Q: What does MACE-MPA-0 (machine-learned potential) give for Mg2AlNbO6 (space group I4/m)?
A: The lowest Γ-point phonon frequency excluding acoustic modes (imaginary reported as negative) is -256.2 1/cm.

Q: What does r²SCAN+D3(BJ) give for CaClI (space group No. 12) (0.5 GPa)?
A: The lowest Γ-point phonon frequency excluding acoustic modes (imaginary reported as negative) is 42.90 1/cm.

Task: estimate the PBEsol result for W5Au (space group No. 65).
Answer: lowest Γ-point phonon frequency excluding acoustic modes (imaginary reported as negative) 20.77 1/cm

Task: estimate the PBEsol result for ordered LaAl0.5Ga0.5 (space group No. 38).
Answer: lowest Γ-point phonon frequency excluding acoustic modes (imaginary reported as negative) 70.07 1/cm

Task: estimate the PBEsol result for Cs2Rb2BeAsP (space group No. 160) ((0001) plane strained biaxially by +0.75%).
Answer: lowest Γ-point phonon frequency excluding acoustic modes (imaginary reported as negative) 31.77 1/cm

Q: What does r²SCAN give for TiCuIn (space group No. 194)?
A: The lowest Γ-point phonon frequency excluding acoustic modes (imaginary reported as negative) is 78.74 1/cm.

Task: estimate the WC result for LiAsF6 (space group R-3).
Answer: lowest Γ-point phonon frequency excluding acoustic modes (imaginary reported as negative) 142.6 1/cm

Task: estimate the AM05 result for LiAlS2 (lithium aluminum disulfide) (space group No. 166).
Answer: lowest Γ-point phonon frequency excluding acoustic modes (imaginary reported as negative) -151.7 1/cm, relative permittivity εr (electronic contribution, averaged over directions) 4.989, directionally averaged long-wavelength refractive index 2.234 and optical birefringence (extraordinary minus ordinary) -0.330